CoSi (cobalt monosilicide) (space group #198), vanadium dopant on a Si site by r²SCAN (remark: not checked against measurements) → formation energy relative to the most stable V site in the extreme Co-rich limit, where a native defect has zero formation energy 0.00 eV, formation energy relative to the most stable V site in the extreme Si-rich limit, where a native defect has zero formation energy 1.29 eV, defect formation energy relative to the lowest-energy V site, with chemical potentials halfway between their extremes 0.00 eV
amorphous In-Ga-Zn oxide (In:Ga:Zn = 3:1:2), O atom (bonded to 2 In and 1 Ga; 3.30 Å from the defect) at interstitial H (charge -1; as H on metal; nearest metals In at 1.7 Å, Ga at 1.9 Å, Zn at 2.9 Å, Ga at 3.0 Å and Ga at 3.2 Å) by r²SCAN (remark: not checked against measurements; a learned potential made the glass; usually not the lowest form at this charge; without the cell's charged background, about 0.2 eV higher per unit of positive charge; with the core hole its sign may differ) → O 1s BE shift (initial state only) vs. mean O BE of the defect-free film 0.45 eV, initial-state oxygen 1s core-electron binding energy minus that of the same atom without the defect 0.12 eV
non-crystalline SiO2 with 4.1 surface OH per nm², reaction O-SiCl3* + H2O → O-SiCl2(OH)* + HCl (co-reactant's ligand exchange; following O-H* + SiCl4 → O-SiCl3* + HCl; the grafted Si is bonded to one O of the surface), cell cross-section 1.45 nm² parallel to the surface by transition-state theory on ωB97M-V//r2SCAN+rVV10 with a CCSD(T) cluster correction (remark: r2SCAN+rVV10 missed its lab check on barriers; a higher saddle may lie on the way; one patch of a glass that a learned potential made) → log10 of the surface reaction rate constant in s⁻¹, starting from the adsorbed state, at 300 °C 2.8, log10 of the surface reaction rate constant in s⁻¹, starting from the adsorbed state, at 400 °C 3.9
surface-hydroxylated m-HfO2(-111) (2.3 OH_t and 2.3 OH_br per nm²), O atom (in C9H24HfN3O3; bonded to H and O; donating an H bond to O) of the adsorbed product of the step O-Hf(NEtMe)3* + O3 → O-Hf(NEtMe)2(NMeCHMe-OOOH)* (earlier: Hf(NEtMe)4 binds at O-H and loses NEtMe as HNEtMe), coverage = 0.76/nm2 by r2SCAN ΔSCF on r2SCAN+rVV10 geometries (remark: not checked against measurements; the product may have lower forms) → ΔBE_initial(O 1s) vs O bonded to O in gas-phase O3 -0.53 eV
amorphous mixed oxide of indium, gallium and zinc in the atomic proportions 3:2:1, O atom (bonded to 2 In and 1 Ga; 3.26 Å from the defect) at an O vacancy holding one H (charge +1; as H on metal; the missing O was bonded to 3 In and 1 Ga; nearest metals In at 1.9 Å, In at 2.2 Å, In at 2.6 Å, Ga at 2.7 Å and In at 3.8 Å) by LAK on r2SCAN geometries (remark: such values missed their lab check; a learned potential made the glass) → NQCC C_Q for ¹⁷O 5.71 MHz
N_O substitutional defect in the TiN(001)/m-HfO2(010)/TiN(001) heterostructure with 7.5 O/nm² in excess, interface #1, 10.0 Å from the electrode's outermost atomic layer, in the monoclinic phase of HfO2, CN = 3 (Hf), 9.4×10¹³/cm² by HSE (remark: one site in one model) → charge state adopted at the electrode's Fermi energy -1 e, number of electrons donated to the metal gate by the defect, Bader partitioning -0.38, nearest-neighbour distance of the N atom (N–Hf) 1.98 Å, Q_Bader(N) -1.70 e
the gas-phase dissociation SnH3Br → SnH2Br + H by ωB97M-V//ωB97X-D3(BJ) (remark: not checked against measurements) → BDE(0 K) 3.12 eV
Ge (germanium), substitutional Rh dopant, charge state -1, free-carrier scattering neglected, defect concentration 1 × 10²⁰ cm⁻³ by PBEsol (partly with r2SCAN force constants) + T-matrix and Boltzmann transport (remark: the same calculation in r2SCAN missed its lab check on dopants that give free carriers; rough, as its electronic state depends on the k-points; the host's gap nearly or wholly closes in this functional; the force constants are rough; sensitive to a small gap between the defect's levels) → reduction in lattice thermal conductivity at 300 K 65 %, additional thermal resistivity at 300 K 37 m K/kW
m-ZrO2 (-111) slab in vacuum (P21/c, 6 cation layers), lanthanum doping in the innermost layers, 2 La in place of Zr plus 1 O vacancy per 44 Å², bare surfaces by LDA on r2SCAN+rVV10 geometries (remark: not checked against measurements) → reaction energy for La doping that consumes hexagonal La2O3 and yields monoclinic ZrO2 0.757 eV per La, magnitude of the change in the vacuum-level step ΔE_vac due to doping 0.31 eV
the first intermediate in the aqueous cleavage of the Si-N bond of Si(NH2)2F-NH2 (a cluster model of silicon nitride) by HF, 3 further explicit waters, etchant at 1 mol/L, associative path; at this point: adduct by ωB97M-V/SMD//B3LYP-D4 → Wiberg bond order between the central Si and the leaving N 0.76, intrinsic atomic orbital partial charge on the central silicon atom 1.87 e, IAO atomic charge on the departing N atom -1.02 e
Si (elemental silicon), vacancy next to a substitutional Al dopant, net spin moment: 0 μB for charge +1, 1 μB for charge 0 by HSE → mass-weighted displacement ΔQ between charge states +1 and 0 2.95 amu^½ Å, maximum atomic displacement between charge states +1 and 0 0.41 Å
*CH3CHC(O)CHCHCHCH → *CH3CHC(O)CHCHCHC + *H over Rh(111) by harmonic transition-state theory on rev-vdW-DF2 (remark: this method missed its lab check on barriers) → lg(k_fwd/s⁻¹) at 200 °C 10.0, lg(k_fwd/s⁻¹) at 300 °C 10.6, lg(k_fwd/s⁻¹) at 400 °C 11.0, log10 of the backward rate constant in site⁻¹ s⁻¹ at 300 °C and unit coverages 8.7